Within r2SCAN+rVV10, the O2 adsorption complex on clean Ag(111) (intact molecule, surface coverage 0.87 nm^-2) is found to have a closest bonding distance of adsorbate O to surface Ag of 2.34 Å and a maximum change in O–O bond length upon adsorption of 0.079 Å.